First-principles data

Calculations on Ba2ZnO3 (barium zinc oxide) (Pnma) (at the lattice parameters of Sr2ZnO3) with MACE-MPA-0+D3(BJ) (machine-learned potential) yield a frequency of the lowest Γ-point optical mode (negative values denote imaginary frequencies) of 48.69 cm^-1.